| Formula | Symmetry | System | Theory | Remark | Result |
|---|---|---|---|---|---|
| Sr7W4O19 | C2 | - | r2SCAN | - | static dielectric constant 39.3 |
| Sc2BiSb | R-3m | - | r2SCAN | - | ΔE_f -0.98 eV/atom |
| KGa2I2Br5 | P1 | - | evGW0 | - | calculated band gap 5.73 eV |
| AlTaO4 | P2/c | - | G₀W₀@r2SCAN (with r2SCAN's spin-orbit coupling added) | - | calculated lowest direct G₀W₀ quasiparticle gap including SOC 6.20 eV; calculated ΔE_g (direct minus fundamental, SOC-corrected G0W0) 0.27 eV |
| Sn2TeCl2 | C2/m | - | r2SCAN+rVV10 | - | ΔE_f -0.77 eV/atom |
| Ba2SbF2 | I4/mmm | - | r2SCAN+rVV10 | - | intermediate principal plasma energy normalized to the largest 1 |
| RbYI3 | P6322 | - | r2SCAN+rVV10 | - | atomic volume 47.3 A^3/atom |
| BaI4 | P2_1/c | - | r2SCAN+rVV10 | - | calculated band gap 1.62 eV |
| CdInGaTe4 | I-4 | start: r²SCAN | derived from G₀W₀@r2SCAN | - | calculated G0W0 bandgap mismatch relative to a target of 1.7 eV 0.14 eV |
| (HF)(NOF3) | P2_1 | - | r2SCAN+rVV10 | - | crystal density 2.08 g cm⁻³; cohesion energy 2.83 eV/atom |
| Tl2BaMo2O8 | R-3m | - | r2SCAN | - | crystal density 6.15 g cm⁻³; ΔE vs. competing phases 12 meV/atom; cohesion energy 5.26 eV/atom |
| AgTiO(BO3) | P63 | - | r2SCAN | - | crystal density 4.18 g cm⁻³; ΔE vs. competing phases 146 meV/atom; cohesion energy 5.83 eV/atom |
| Li2BaGeSe4 | I-42m | - | r2SCAN+rVV10 with independent particles and HSE06's gap, where absorption reaches 1 per μm | 1.11 eV above the gap | photon energy at α = 1 × 10⁴ cm⁻¹ 3.37 eV |
| Na2NiP | Cmcm | - | r2SCAN | - | crystal density 2.98 g cm⁻³; cohesion energy 2.93 eV/atom; N(E_F) 0.34 per eV per atom |
| Rb2Mo3As3 | P-6m2 | - | r2SCAN+rVV10 | - | atomic volume 25.9 A^3/atom |
| NaCuH3 | I4/mmm | - | r2SCAN | - | atomic volume 8.3 A^3/atom |
| KBi(SO4)2 | P-3 | - | r2SCAN | - | net magnetization 0.00 μB per atom |
| ScBe2P2 | P-3m1 | - | r2SCAN, for the best-conducting or the mean polarisation | - | photon energy at which the interband ε_2 reaches 1 for the best-conducting or the mean polarization 0.50 eV; lowest plasmon excitation energy (polarization-averaged or polarized along the best-conducting direction) 18.78 eV |
| Lu3Ge2F17 | P-1 | - | r2SCAN, of the electrons alone, at long wavelengths | - | refractive index 1.477; birefringence Δn 0.007 |
| CaSn2 | Imma | - | r2SCAN | - | crystal density 5.35 g cm⁻³; cohesion energy 3.31 eV/atom; N(E_F) 0.40 per eV per atom |
| BaMg2NiH8 | R-3m | - | r2SCAN+rVV10 | - | atomic volume 10.1 A^3/atom |
| TlMgF3 fluoroperovskite | - | - | HSE06 | - | calculated band gap 5.21 eV |
| LiAsF6 | R-3 | gap: G0W0 | the Bethe-Salpeter equation (on r2SCAN's bands) | - | BSE-calculated electron–hole binding energy of the lowest-lying spin-singlet exciton 3.581 eV; splitting between the lowest singlet and the lowest bright exciton 1019 meV; total oscillator strength of the first bright excitonic transition 1.16 per nm³; first bright exciton's oscillator strength in its most strongly absorbed polarisation 3.5 per nm³; ΔE_ST 445.2 meV |
| KSnAs | R3m | - | HSE06+D3 | - | static dielectric constant 10.7 |